Simulation summary

With GGA-PBEsol, we obtain for the (001) surface of diamond cubic Si (Fd-3m) (8.2 Å film, hydrogen-capped) a valence band maximum below the vacuum level of 5.14 eV.
With DFT-LDA, we obtain for a neutral vacancy on the Si sublattice (site 2 of 4) in ordered Zr0.5Ti0.5Si2 (Amm2, #38) (30-atom supercell, referenced to the pure elements) (remark: doubtful: it includes the strain energy of another functional's geometry) a formation energy E_f of 1.35 eV.